## elementary step NH₃* → NH₂* + H* on CH₂CHCH₂-covered Ir(211) with 1.8 preadsorbed CH₂CHCH₂ per nm², slab cell with a surface area of 1.09 nm²
rev-vdW-DF2 results
remark: this method missed its lab check on clean surfaces' barriers
forward barrier E_a,fwd, referenced to the adsorbed reactant: 0.93 eV
activation barrier for the back reaction starting from separately adsorbed products: 1.62 eV
transition-state energy relative to that on the clean surface, both referenced to the gas phase: 0.33 eV

## elementary step CHCHCC* → CCHCC* + H* at the Al/Ru-terminated (110) surface of RuAl
optB88-vdW//rev-vdW-DF2 results
remark: the same calculation in rev-vdW-DF2 missed its lab check
forward barrier E_a,fwd, referenced to the adsorbed reactant: 0.84 eV

## conversion of adsorbed CH₃CH(CH₃)OH to adsorbed CH₃C(CH₃)OH plus adsorbed hydrogen on Ru(0001) covered beforehand by 1.3 DMBD per nm², 1.59 nm² cell, dmbd: 2,3-dimethylbutadiene
rev-vdW-DF2 results
remark: this method missed its lab check on clean surfaces' barriers
forward barrier E_a,fwd, referenced to the adsorbed reactant: 0.84 eV

## the reaction Al(N(CH3)2)2(Me-amd)* → Al(N(CH3)2)(Me-amd)* + N(CH3)2* on Al/Cu-terminated η2-CuAl(001) (axes b < c < a), Me-amd: N,N'-dimethylacetamidinate
optB88-vdW//rev-vdW-DF2 results
remark: the same calculation in rev-vdW-DF2 missed its lab check; the barrier may be too low, as DFT didn't follow the whole path
forward barrier E_a,fwd, referenced to the adsorbed reactant: 0.90 eV
transition-state energy relative to the gas-phase reactant: -2.28 eV